Simulation summary

tetragonal Al2AsSb (space group #115) / MACE-MPA-0 (machine-learned potential) / B0: 60 GPa